DFT results

| compound | symmetry | system | method | remark | result |
|---|---|---|---|---|---|
| hexagonal Mo3Ru2Ni | P-6m2, no. 187 | (11-20) surface plane, 6.8 Å film | r2SCAN | - | mean nearest-neighbour (NN) spacing 2.516 Å; distance between the top and bottom atomic planes of the slab 5.275 Å; minimum atomic pair distance r_min 2.348 Å |
| monoclinic CrRh2Te4 | C2/m, no. 12 | - | PBEsol+DMFT | - | largest paramagnetic-state d-shell local moment at long times 3.506 μ_B; largest instantaneous d-shell magnetic moment 3.720 μ_B |
| trigonal RuRh3Co2 | P3m1, no. 156 | (11-20) surface plane, 6.6 Å film | HISS | doubtful | work function Φ 4.28 eV |
| TaW6 | I4/mmm | (100) surface, 6.3 Å film | r2SCAN | - | electronic DOS in a window of about ±0.2 eV centered on the Fermi energy 0.825 states/eV per atom |
| orthorhombic Ca3Sn5 | Cmcm, no. 63 | - | LAK | doubtful: it includes the strain energy of another functional's geometry | E_form -0.36 eV atom⁻¹ |
| Na2UO3 | C2/m | (010) surface, 10.2 Å film | HISS | - | calculated energy gap 1.45 eV |
| Fe2Pd6Au | Fmmm | (001) surface, 11.7 Å film | r2SCAN | - | electronic DOS in a window of about ±0.2 eV centered on the Fermi energy 0.604 states/eV per atom; electron spin polarization in an energy window around EF -59.50 %; largest local magnetic moment (spin contribution) 3.660 μ_B |
| IrAg2CuAl4 | P3m1 | - | PET-OMat-S (machine-learned potential) | without LO-TO splitting | top zone-centre optical mode 363 1/cm |
| orthorhombic Y4PtAl3 | Pmm2, no. 25 | point defect V_Pt (q = 0), 32-atom cell | r2SCAN | - | average outward relaxation of the first-neighbor shell around the defect 0.074 Å; displacement d_max of the most displaced host atom 0.152 Å |
| orthorhombic CaCu3O4 | Cmmm, no. 65 | point defect Ba_Ca, 1 in 4 | r2SCAN+D3(BJ) | - | substitutional energy 0.90 eV |
| tetragonal InAu7Ge2 | I4/mmm, no. 139 | (100) surface plane, 8.7 Å film | PBEsol | doubtful: the cells may differ in a second way, such as a distortion that only some of them made, so their differences needn't come from the stated change | work function Φ 4.58 eV |
| orthorhombic ZrSnS2Se2 | Pmn21, no. 31 | atomically thin sheet, 1 layer | HISS | - | calculated minimum vertical band gap 1.849 eV |
| rhombohedral SrLa2SnO6 | R-3, no. 148 | point defect Ba_Sr, 1 in 4 | r2SCAN | - | substitutional energy 0.99 eV |
| orthorhombic Ca2MgCu3Sn4 | C222, no. 21 | point defect Li_Ca, 1 in 6 | LDA | doubtful: it includes the strain energy of another functional's geometry | substitutional energy 1.89 eV |
| monoclinic Hf3Ni2Si4 | C2/m, no. 12 | point defect Al_Si (3-fold site), 1 in 12 | PBEsol | - | electronic DOS in a window of about ±0.4 eV centered on the Fermi energy 0.388 states/eV per atom |
| tetragonal Ti2MoPt | P4/mmm, no. 123 | - | PBEsol | - | mean atomic volume 15.2 Å³ per atom |